Computed values

trigonal AsCaCd2Sb (P3m1), keeping the CaMg2AsSb lattice by GGA-PBEsol -> shear modulus (Hill average) 25.75 GPa, Young's modulus (Hill average) 66.43 GPa, elastic constant C11 96.55 GPa, elastic constant C12 39.67 GPa, elastic constant C13 31.08 GPa, elastic constant C33 80.70 GPa
MgAl2Ga (I-4m2) by MACE-MPA-0 (machine-learned potential) -> shear modulus (Hill average) 19.34 GPa, Young's modulus (Hill average) 52.24 GPa, elastic constant C11 82.08 GPa, elastic constant C12 48.40 GPa, elastic constant C13 44.25 GPa, elastic constant C33 87.49 GPa